Calculated properties

We ran SOGGA on a Bi dopant on a vanadium site (site 3 of 3) in V3Ba2O9 (#4) (1 out of 6) and found that its total spin moment m_s of the cell is 0.000 Bohr magnetons and its maximum local spin moment is 0.000 Bohr magnetons. When the (10-10) surface of MgLaCu2Ga2 (P-3m1) (11.0 Å film) is calculated with HSE06, the work function φ is 4.15 eV. When a neutral H interstitial defect in HfGe5N8 (#166) (28 atoms/cell) is calculated with r2SCAN, the maximum host-atom displacement is 0.332 Å. We ran r2SCAN on the (11-20) surface of AgSn2Sb (R-3m) (6.3 Å film) (remark: doubtful: the cell's symmetry or starting geometry may have kept it from a lower structure) and found that its work function φ is 4.18 eV. When a (0001)-oriented slab of Al3Cr (≈9-Å-thick layer) is calculated with PBEsol+SOC, the DOS near E_F (about ±0.2 eV) is 0.537 states/eV per atom, the maximum local spin moment is 2.148 Bohr magnetons and the largest orbital moment magnitude on any atom is 0.007 Bohr magnetons. When a W dopant on a Mo site (next to 2 Mo and 6 Ta) in Mo3Ta5 (#25) (1 out of 12) is calculated with TM, the DOS near E_F (about ±0.4 eV) is 0.910 states/eV per atom. We ran PBEsol on a (0001)-oriented slab of InZr3 (around 10 angstroms thick, outermost indium swapped out for lead) and found that its average nearest-neighbor distance is 3.043 Å, its z_max − z_min of the atomic positions is 8.369 Å and its shortest interatomic distance between a substituted site and the remainder of the film is 3.145 Å. When ScRh6Ga5 (C2/m) is calculated with r2SCAN+D3(BJ)-ATM, the DOS near E_F (about ±0.4 eV) is 0.355 states/eV per atom. When the (110) face of TaTi (#123) (8.2 Å thick) is calculated with HSE03, the work function φ is 3.48 eV. We ran EAM (force field) on the (101) face of Au4Ni (#87) (10.0 Å thick) and found that its surface energy γ is 1.32 J m-2. When Ta substituting for Ca (16-fold site) in Ca3Pt2Ga9 (C2/m) (1 in 6) is calculated with r2SCAN+D3(BJ)+SOC (remark: doubtful: it includes the strain energy of another functional's geometry), the energy of substitution is 3.33 eV. When SrNi4In2 (I4/mcm) is calculated with PBEsol, the V/N is 16.9 Å3/atom. We ran r2SCAN on the (100) face of VNa2KO4 (#121) (11.5 Å thick) and found that its E_vac − E_VBM is 6.47 eV. We ran PBEsol on Pd substituting for Cu (site 3 of 3) in Sr2Cu4AlGe3 (C222) (1 in 12) and found that its DOS near E_F (about ±0.4 eV) is 0.416 states/eV per atom. We ran r2SCAN+rVV10 on the (11-20) face of AuMn4C2As (#187) (7.4 Å thick) and found that its computed electronic band gap is 0.00 eV. We ran PET-OMat-S (machine-learned potential) on the (110) surface of WMn2Ga (Fm-3m) (8.3 Å film) and found that its surface energy γ is 2.19 J m-2.